Simulation summary

Compound, Space group, Case, Method, Remark, Result
gas-phase formation of YHCl2 and BH2Cl from YCl3 and BH3 via ligand exchange, -, -, ωB97M-V//ωB97X-D3(BJ), not checked against measurements, enthalpy change from reactants to products at 298 K 129.2 kJ/mol; ΔG of reaction at 100 °C and 1 bar 118.8 kJ/mol; ΔG of reaction at 200 °C and 1 bar 115.5 kJ/mol; ΔG of reaction at 300 °C and 1 bar 112.1 kJ/mol; ΔG of reaction at 400 °C and 1 bar 108.7 kJ/mol
monoclinic HfO2, P21/c, "Ir on Hf's site, net spin 1 μB at charge -2 and 0 μB at charge -3", DD-r²SCAN, "one charge is never the lowest (negative U); such barriers missed their lab check, and real ones can be far lower", classical barrier for electron capture at charge state -2 (configuration-coordinate diagram) 0.14 eV; electron capture barrier from Marcus theory (initial charge state -2) 0.19 eV
"AlMe2(OiPr) adsorbed on dried amorphous SiO2, with strained, exposed Si and 1.4 free OH per nm²", -, "coverage 0.69 per nm², intact", ωB97M-V//r²SCAN+rVV10, "the same calculation in r2SCAN+rVV10 missed its lab check; one small patch, and a learned potential made the glass; counts from the monomer, though the vapour can be largely dimers; the surface is metastable, as it has a lower form; at best metastable, as a reacted form is lower in r2SCAN+rVV10", E_ads (negative for stable adsorption) -2.39 eV
RhAl, Pm-3m, "randomly placed Ru atoms on Rh sites, 6.1 per 100 lattice sites, or 12% of the Rh sites", r²SCAN on PBEsol geometries, -, "electronic density of states at the Fermi energy, N(E_F) 0.14 states/(eV atom)"
a-Ga-Zn-O (cation ratio Ga:Zn = 1:5), -, "O atom (bonded to 1 Ga and 2 Zn at 1.81 to 1.96 Å), defect-free, quenched sample 2", LAK on r²SCAN geometries, such values missed their lab check; a learned potential made the glass, ¹⁷O quadrupolar coupling constant C_Q 4.60 MHz
amorphous hydrogenated silicon carbonitride (a-SiCN:H) containing 39 at.% hydrogen (Si36N22C28H54 model), -, "reaction Si-CH3 + H2S → Si-SH + CH4 of one molecule with one Si-CH3 bond, at one 1.87 Å bond picked as typical, with the attacked Si bonded to 1 H and 3 C, and the leaving C to 3 H and 1 Si at angles of 105°, 113° and 114° to the bond", PBE0-D3(BJ) on r²SCAN+rVV10 geometries, the same calculation in r2SCAN+rVV10 missed its lab check on reaction energies; the glass is a bond-switching model, "energy of reaction (referenced to the free gas and pristine glass, with the byproduct desorbed to the gas phase, negative when favorable) -0.87 eV"
ordered InAs0.25P0.75, "P-43m, no. 215", "sodium interstitial defect, an ordered alloy", HSE06, a lower state may be missing; this method missed its lab check, max. stable charge state q 1 e; lower end of the stable charge-state range 0.00 e
180° DW on (21-30) in wurtzite-type Al0.750Sc0.250N, -, "an IDB* with a kink every 2½ cells, whose step moves those kinks, one random arrangement of 216 sites", r²SCAN on r²SCAN+rVV10 geometries, not checked against measurements, σ_DW 228 mJ/m²
gaseous butylphosphonic acid (BuPO3H2), -, "O atom (bonded to P), isolated molecule", HSE06 ΔSCF on r²SCAN+rVV10 geometries, -, "E_B(O 1s) (E_vac = 0, calibrated to one experimental line) 536.70 eV; O 1s XPS peak shift in binding energy, referenced to O with 2 bonded H neighbours in H2O vapour -3.20 eV"
a Si dangling bond (backed by two N and one O) near the interface of Si4O5N2 on Si(001), -, "1.9 Å into the amorphous Si4O5N2 from interface 1, total charge +1, reaction: Si-H + H on an anion → bare Si + H2", HISS, one path at one site in one model; the bonds that change differ from those named; the reactants have a lower arrangement; not checked against measurements, activation barrier in the forward direction 1.16 eV; reaction energy -0.04 eV
La substituting for Hf paired with an O vacancy at the 180° domain wall on (100) in polar orthorhombic (Pca2₁) HfO2, -, "with the tetragonal pattern kept and the polar layers in register, charge +1, defect at (0.5, 0, 0.5) and (0.25, -0.25, 0.75) of the non-polar parent's cell, 3-fold O site, one defect per 51 Å² of wall", r²SCAN+rVV10, the defect changes its form as the wall passes, shortest bond length of La in the energetically favoured domain 2.18 Å; La Bader charge in the more stable domain 2.11 e
a-Si3N4, -, "reaction Si-N + H2 → Si-H + H-N of one molecule with one Si-N bond, at one 1.74 Å bond picked as typical, with the attacked Si bonded to 4 N, and the leaving N to 3 Si at angles of 93° and 145° to the bond", PBE0-D3(BJ) on r²SCAN+rVV10 geometries, a learned potential made the glass; the attacked bond doesn't fully break, calculated electronic gap of the cell at k = 0 in the transition state (TS) 5.17 eV; calculated product-state energy gap of the cell at the Gamma point 5.25 eV
gaseous Hdmae, -, name: 2-dimethylaminoethanol, binary-encounter-Bethe (BEB) theory on Hartree-Fock orbitals with an ωB97M-V threshold, -, peak value of the total electron ionisation cross-section Q_ion 14.2 Å²
rutile-structured TiO2 with 4 aluminum substituted for titanium and 2 missing oxygen atoms per 12 formula units, -, "lowest arrangement found, stress-free, space group Pmma, the ideal rutile cell's axes a ≤ b", r²SCAN+rVV10, this method missed its lab check; undoped rutile TiO2 comes out much too soft, "wavenumber of the soft transverse optical phonon polarised along a 136 cm-1; ω_soft (E ∥ b) 136 cm-1; c-axis soft-mode frequency 177 cm-1; ratio of the soft-mode dielectric strength to the ionic permittivity along a 0.11; soft-mode fraction of the ionic dielectric tensor component ε_ion,bb 0.11; soft-mode fraction of the ionic dielectric constant along c 0.39"
CHNH_ads → CNH_ads + H_ads step on the Ru/Si-terminated surface of CsCl-type RuSi(110), -, -, r²SCAN+rVV10//rev-vdW-DF2, the same calculation in rev-vdW-DF2 missed its lab check, activation energy from the adsorbed reactant 0.74 eV
Cl at the Σ3 (112)[1-10] symmetric tilt grain boundary (coherent twin) in bcc Mo, -, "substituting for Mo, 1.37 solute atoms per nm²", LAK + Landauer transport, the same calculation in r2SCAN missed its lab check on pure metals' clean boundaries, solute contribution to the specific grain boundary resistance 0.175 fΩ m²; resistance–area product (RA) 0.842 fΩ m²; electron reflection coefficient R (mean) 49.3 %; Landauer conductance per unit cross-sectional area 0.5851 ×10¹⁵ S/m²